DFT results

bare TiN(100), reaction Mo(MeCp)(CO)2(NO) → O* + C8H7MoNO2* (Mo(MeCp)(CO)2(NO) = dicarbonyl(methylcyclopentadienyl)(nitrosyl)molybdenum) at a full inhibitor layer of aniline (bound by aniline → C6H6N* + ½ H2; 4.5 per nm²), 1.78 nm² cell, gas at 10 Pa; transition-state theory on optB88-vdW//r²SCAN+rVV10 (remark: not checked against measurements; from a constrained structure, not a true saddle; with estimated vibrations); log10 of the reactive sticking coefficient at 250 °C -36.6